Calculated properties

thermal ALD of Cu on Cu(111) from [CuI]3, then O2, then H2 (doses: 10 Pa for 2 s then 100 Pa for 10 s then 100 Pa for 10 s, with 5 s purges) was studied in a mean-field microkinetic model on rev-vdW-DF2 (worse than guessing on published processes) (remark: this model missed its lab check; growth may be false or begin too cold, as the functionals may put it too far downhill; saturation is unsure, as dense layers rebuild the surface; no growth of Cu, with solid Cu2O favoured; growth may be false, as a reactant would probably just condense), where its net Cu atom uptake per ALD cycle at 100 °C equals 0.051 atoms/nm².